Computed values

PdPtAgAu (R3m) by DFT (r2SCAN) => mean Bader basin volume (Pd) 15.1 Å³, mean Bader basin volume (Pt) 17.1 Å³, mean Bader basin volume (Ag) 15.1 Å³, mean Bader basin volume (Au) 17.3 Å³